Formula & Symmetry & Case & Method & Remark & Result \\
\hline
PbZr$_{0.5}$Ti$_{0.5}$O$_{3}$(001) thin-film capacitor (polar tetragonal P4mm phase) with O-terminated RuO$_{2}$(101) electrodes at zero bias (short circuit) & - & 11 cation planes thick, ending in PbO, ordered alloy, rutile RuO2 strained to fit the film, single domain & TASK on r²SCAN+rVV10 geometries & the same calculation in r2SCAN+rVV10 missed its lab check; the electrode is strained by up to 5.5%; an interface reacted; includes any change in the interface's bonding & electron barrier change ΔΦ$_{n}$ upon polarization switching (away from the electrode minus toward it) 1.06 eV \\
an adlayer of NH3 on Si-terminated C54-TiSi2(111) & - & 1.36 nm² cell & rev-vdW-DF2 & not checked against measurements & mean energy of adsorption per adsorbed species at 0.7 nm⁻² (more negative = stronger binding, zero = unbound) -0.69 eV; mean energy of adsorption per adsorbed species at 2.9 nm⁻² (more negative = stronger binding, zero = unbound) -0.52 eV; mean energy of adsorption per adsorbed species at 4.4 nm⁻² (more negative = stronger binding, zero = unbound) -0.41 eV \\
Br atom loss from gaseous GeBr$_{2}$I$_{2}$ to form GeBrI$_{2}$ & - & - & PBE0-D3(BJ)//ωB97X-D3(BJ) & not checked against measurements & bond strength (BDE, 0 K) 2.93 eV \\
Co vacancy on Si-terminated fluorite CoSi2(111) & - & ideal cut, lowest-energy termination & r²SCAN & this method missed its lab check on pure metals' adatoms; the saddle point is unconfirmed; this ideal face wouldn't be stable in equilibrium & migration energy 1.28 eV \\
pseudomorphic Ti on Nb(110) & - & 3 monolayers & r²SCAN+rVV10 & - & vacuum level relative to the Fermi level 4.06 eV; minimum first-layer–substrate Nb distance 2.82 Å; magnitude of the Hirshfeld spin moment per top-layer atom 1.44 Bohr magnetons; surface-layer d-band centre with respect to the Fermi level 1.31 eV \\
Zn(iPr-amd) adsorbed on Cu(111) & - & iPr-amd: N,N'-diisopropylacetamidinate & RPBE//rev-vdW-DF2 & the same calculation in rev-vdW-DF2 missed its lab check & E$_{f}$ (vs. Zn(s), CH$_{4}$(g), NH$_{3}$(g), H$_{2}$(g)) 8.27 eV \\
wurtzite ZnO with Mg on 8.33% of the cation sites & - & stress-free, one quasi-random Zn44Mg4O48 cell & LDA & the same calculation in r2SCAN+rVV10 missed its lab check & ε$_{∞}$ perpendicular to c 4.70; ion-clamped dielectric constant parallel to c 4.78 \\
CCHCCHO adsorbed on Mo(321) & - & - & rev-vdW-DF2 & this method missed its lab check & energy of formation from CH$_{4}$(g), H$_{2}$O(g) and H$_{2}$(g) 2.57 eV \\
slab model of the monoclinic ZrO$_{2}$ (110) surface (P21/c, free-standing, 16 cation layers) & - & bare & r²SCAN+rVV10 & not checked against measurements & layer-averaged cation Bader charge (cation layer 7 from the surface, mean of top and bottom) 2.67 e; layer-averaged cation Bader charge (cation layer 8 from the surface, mean of top and bottom) 2.67 e \\
Ta & #229 & freestanding nanowire (growth direction [111], diameter 1.73 nm), 37 atoms per repeat & PBEsol on rescaled r²SCAN geometries & functionals differ widely on its moments; its moments gain little, and may vanish with more k-points & Fermi-level DOS per atom 0.941 states/(eV atom) \\
Sb single atom on suspended monolayer h-BN with a single V_B defect & - & - & RPBE on r²SCAN+rVV10 geometries & the same calculation in r2SCAN+rVV10 missed its lab check; the top is a crossing of two electronic states & saddle-point energy for permeation relative to the free atom -1.37 eV; ΔE$_{TS}$ for passing through the sheet (ref. adatom on pristine sheet) -1.48 eV \\
gaseous ZrCl & - & name: zirconium monochloride & r²SCAN-D4//ωB97X-D3(BJ) & a ground state's spin is unsure & electronic spin-state splitting E$_{doublet}$ − E$_{quartet}$ 0.22 eV \\
the reaction Ru(CH3C(O)CC(CH3)O)(acac)(CO)2* → Ru(acac)(CO)2* + CH3C(O)CC(CH3)O* on Ru/Si-terminated CsCl-type RuSi(110) & - & acac: acetylacetonate & harmonic transition-state theory on optB88-vdW//rev-vdW-DF2 & the same calculation in rev-vdW-DF2 missed its lab check on barriers & lg(k$_{fwd}$/s⁻¹) at 200 °C 11.6; lg(k$_{fwd}$/s⁻¹) at 300 °C 11.8; lg(k$_{fwd}$/s⁻¹) at 400 °C 11.9; log10 of the site-normalized backward rate constant in s⁻¹ at unit coverages, 300 °C 4.0 \\
Si(111), with one H on each top Si atom & - & reaction Si-H* + AlCl3 → Si-AlCl2* + HCl (ligand exchange on a hydrogen-ended surface), 1.15 nm² cell & transition-state theory on HSE06-D3(BJ)//r²SCAN+rVV10 with a ωB97M-V cluster correction & not checked against measurements & log10(r/s⁻¹) per free site from the gas at 1 Torr and 100 °C -12.7; log10(r/s⁻¹) per free site from the gas at 1 Torr and 200 °C -9.7; log10(r/s⁻¹) per free site from the gas at 1 Torr and 300 °C -7.6; log10(r/s⁻¹) per free site from the gas at 1 Torr and 400 °C -6.1; log10 of the rate constant (s⁻¹) for reaction from the adsorbed state at 100 °C -10.7; log10 of the rate constant (s⁻¹) for reaction from the adsorbed state at 200 °C -5.8 \\
TaC & #225 & Al$_{i}$ migration & HSE06 on r²SCAN geometries & not checked against measurements; a hybrid on so coarse a k-mesh is unreliable in a metal & 3D migration barrier 2.55 eV \\
bcc W & - & germanium–vacancy pair moving on the tungsten sublattice, path: the lowest for long-range travel & RPBE & the same calculation in PBEsol missed its lab check & lowest principal value of the elastic dipole difference, saddle point minus orientation-averaged ground state (positive = expansive) -4.8 eV; second-largest eigenvalue of the migration dipole tensor P$_{sad}$ − ⟨P$_{gs}$⟩, ground state averaged over its orientations, positive sign for dilation 3.2 eV; highest principal value of the activation elastic dipole tensor (saddle point minus orientation-averaged ground state, positive for expansion) 3.5 eV \\
sphalerite-type AlN with Y occupying 25% of the cation sublattice & - & stress-free, one quasi-random Al36Y12N48 cell & HSE06 on r²SCAN+rVV10 geometries & not checked against measurements & E$_{VBM}$ − E$_{VBM}$(wurtzite), aligned at the anions -0.10 eV; CBO with respect to the wurtzite phase (anion-aligned, positive if higher than in wurtzite) -0.36 eV \\
CuAu-ordered GaAlAs2 & P-4m2 & Ge on Al's site, an ordered alloy, with the pure elements as reservoirs & r²SCAN with HSE06 band edges & not checked against measurements & ΔH$_{f}$ (E$_{F}$ = E$_{VBM}$ + E$_{g}$/2) 1.49 eV; most stable charge state with the Fermi level at midgap 1 e \\
Al(CH$_{3}$)ClI* → Al(CH$_{3}$)Cl* + I* on Al/Sc-terminated Al$_{3}$Sc(111) & - & - & harmonic transition-state theory on optB88-vdW//rev-vdW-DF2 & the same calculation in rev-vdW-DF2 missed its lab check on barriers & lg(k$_{fwd}$/s⁻¹) at 200 °C 12.0; lg(k$_{fwd}$/s⁻¹) at 300 °C 12.1; lg(k$_{fwd}$/s⁻¹) at 400 °C 12.2; log10 of the site-normalized backward rate constant in s⁻¹ at unit coverages, 300 °C 10.7; log10 of the reaction probability per incident gas molecule at 300 °C 0.0 \\
pristine surface of amorphous Al$_{2}$O$_{3}$ & - & surface Al atom (bonded to 4 O, and to C of the adsorbate; 0.9 Å below the adsorbate-free surface's top heavy atom) beside reacted AlMe3 (split into C2H6Al (on Al and O) and CH3 (on Al)), coverage 0.90 per nm² & r²SCAN+rVV10 & one small patch, and a learned potential made the glass; other products may be lower & smallest bonded Al–O distance 1.84 Å; length of the longest aluminum–oxygen bond 1.95 Å; d(Al–C_ads) 1.99 Å \\
Pca2₁ ZrO$_{2}$ with 6.25% Ce on the cation sites & - & (111) film at 0% biaxial strain, one quasi-random Zr30Ce2O64 cell & r²SCAN+rVV10 & - & mean atomic charge of Ce from Bader analysis 2.41 e; mean atomic charge of Zr from Bader analysis 2.69 e; mean atomic charge of O from Bader analysis -1.34 e \\
gaseous SiCl3(OSiMe3) & - & name: trichloro(trimethylsiloxy)silane & ωB97M-V without VV10//ωB97X-D3(BJ) & not checked against measurements & isotropic static electronic polarizability 18.7 Å3 \\
rutile TiO2 with 1 Al for Ti and 1 interstitial H in 8 formula units & - & lowest arrangement found, (110) film at 0% biaxial strain, space group P1 & r²SCAN+rVV10 & not checked against measurements & proportion of the valence band edge derived from oxygen states 0.97; Ti contribution to the conduction band minimum 0.94; O contribution to the conduction band minimum 0.06 \\
5-layer stack of GaS in AbbA BccB AbbA BccB AbbA stacking & - & sites lettered from the bottom, anions in capitals & r²SCAN+rVV10 & - & a (fixed at the monolayer value) 3.576 Å \\
aqueous cleavage of the Si-O bond of Si(CH3)3-OSi(OH)3 (a cluster model of a silylated oxide or low-k film) by F⁻ with NH4⁺ & - & 3 further explicit waters, etchant at 1 mol/L, its parts already together, associative path & ωB97M-V/SMD//B3LYP-D4 & this method missed its lab check & overall free-energy barrier ΔG‡ (25 °C, largest climb from the reactants or any earlier minimum) 85.8 kJ/mol; per-bond log10 TST rate (rate in s⁻¹) for 1 M preassociated etchant at T = 25 °C -2.2 \\
non-crystalline In-Ga oxide of metal composition In:Ga = 1:2 & - & Ga atom (bonded to 4 O at 1.83 to 1.87 Å), defect-free, quenched sample 2 & HSE06 on r²SCAN geometries & such values missed their lab check; a learned potential made the glass & C_Q(⁷¹Ga) 8.8 MHz \\
(2×2)-O_hcp/Ru(0001) at θ_O = 0.25 & - & Cl atom (in Cl4Si2; bonded to Si; one of 2 alike) of reacted Si2Cl6 (split into Cl4Si2 (on O and Ru) and 2 × Cl (on Ru)), coverage 0.99 per nm² & r²SCAN on r²SCAN+rVV10 geometries & other products may be lower & Bader charge on Cl in the ground state -0.73 e; final-state Bader charge of Cl, including the core-hole charge -0.05 e; adsorbate Bader electron gain in the core-hole state (overstates charge transfer) 0.78; initial-state ΔBE(Cl 2p3/2) range across like atoms (max − min) 0.32 eV \\
methylated amorphous SiO2 (a model of SiOCH), with 2.8 Si-CH3 and 1.4 OH per nm² & - & dicarbonyl(cyclopentadienyl)(ethyl)ruthenium adsorbed on a full inhibitor layer of acetic acid (bound by AcOH + OH* → C2H3O2* + H2O; 0.7 per nm²), 1.45 nm² cell & transition-state theory on optB88-vdW//r²SCAN+rVV10 & not checked against measurements; one patch of a glass that a learned potential made; the slab may have a lower form; with estimated vibrations & log10 of the molecular desorption rate constant in s⁻¹ at 150 °C 10.3; log10 of the molecular desorption rate constant in s⁻¹ at 250 °C 11.8; log10 of the molecular desorption rate constant in s⁻¹ at 350 °C 12.8 \\
atomic Cl adsorbed on bare cubic TaN(100), distorted & - & coverage 0.65 per nm² & vdW-DF2 & the same calculation in r2SCAN+rVV10 missed its lab check; the thin slab distorts; the surface is metastable, as it has a lower form & adsorption energy E$_{ads}$ (negative = exothermic) -4.06 eV; adsorption energy referenced to half a gas-phase Cl$_{2}$ molecule -2.92 eV \\
(21$\bar{3}$4) twin boundary of MoP with the WC structure & - & - & PBEsol + Landauer transport & the same calculation in r2SCAN missed its lab check on pure metals' clean boundaries & areal resistance 1.75 fΩ m²; average probability of electron reflection 56.1 %; area-normalized Landauer conductance 0.3204 ×10¹⁵ S/m² \\
4H-SiC & - & oxygen–arsenic complex (OC–AsSi), 4H polytype, charge +2, spin 1/2, on the hexagonal site of C and the quasi-cubic site of Si, about Cs symmetry, nucleus: Si with 4 C at 1.87 to 1.89 Å, 2.98 Å from the atom with the most spin & HSE & the isotropic part lacks core polarization & smallest-magnitude principal value of the ²⁹Si hyperfine tensor -17.8 MHz; ²⁹Si principal hyperfine coupling constant (intermediate in magnitude) -18.7 MHz; ²⁹Si principal hyperfine coupling constant of largest magnitude -27.9 MHz \\
cubic Dy$_{2}$O$_{3}$ & - & arsenic-for-oxygen substitution (AsO) & r²SCAN & - & Q$_{Bader}$(As), q = +5 1.62 e; Q$_{Bader}$(As), q = +3 0.46 e; Q$_{Bader}$(As), q = +1 -0.66 e; Q$_{Bader}$(As), q = -1 -1.60 e \\